1. Hf1 Rh1 Sn1 (space group P-62c, hexagonal), neutral Sn vacancy defect, 36-atom simulation cell, with respect to the elemental phases: r2SCAN-L (remark: doubtful: it includes the strain energy of another functional's geometry) energy of formation 2.4 eV
2. Br1 Cl1 Sr1 (space group P4/nmm, tetragonal), neutral Br on the Cl site, 24-atom simulation cell, with respect to the elemental phases: PET-OMat-S (machine-learned potential) energy of formation 0.6 eV
3. B2 O6 Pb1 Sr1 (space group R-3, rhombohedral), neutral O vacancy defect, 40-atom simulation cell, with respect to the elemental phases: vdW-DF-cx (remark: doubtful: it includes the strain energy of another functional's geometry) energy of formation 3.2 eV
4. barium iron niobate (space group Fm-3m, cubic), neutral Fe vacancy defect, 40-atom simulation cell, with respect to the elemental phases: PBEsol (remark: not the ground state) energy of formation 5.1 eV
5. Pd3S8 (space group R-3), neutral H interstitial, 33-atom cell, S-rich: AM05 (remark: doubtful: it includes the strain energy of another functional's geometry) energy of formation 0.2 eV
6. Ga6 In1 Sb7 (space group P1, triclinic), neutral Sb vacancy defect (site 4 of 4), 28-atom simulation cell, with respect to the elemental phases: PBEsol energy of formation 2.4 eV
7. Pt8 Sr3 Zn1 (space group Cm, monoclinic), neutral Sr vacancy defect (next to 12 Pt and 4 Sr), 36-atom simulation cell, with respect to the elemental phases: PBEsol energy of formation 3.1 eV
8. Co1 Ir2 Mo1 (space group Cmcm, orthorhombic), neutral Ir on the Mo site, 32-atom simulation cell, with respect to the elemental phases: r2SCAN (remark: doubtful: the cells may be in different spin or electronic states, so their differences needn't come from the stated change) energy of formation 0.3 eV
9. C4 Hf3 Ti2 W3 (space group P3m1, trigonal), neutral C self-interstitial, 48-atom simulation cell, with respect to the elemental phases: PBEsol energy of formation -2.4 eV
10. Pd1 Sb1 Zr1 (space group Pnma, orthorhombic), neutral Pd on the Zr site, 24-atom simulation cell, with respect to the elemental phases: r2SCAN energy of formation 1.2 eV
11. Hf1 Ni6 Sn1 (space group P4/mmm, tetragonal), neutral Hf vacancy defect, 32-atom simulation cell, with respect to the elemental phases: r2SCAN energy of formation 4.7 eV
12. Sc2Pt2In (space group P4/mbm), neutral Pt vacancy, 30-atom cell, from the pure elements: r2SCAN energy of formation 2.1 eV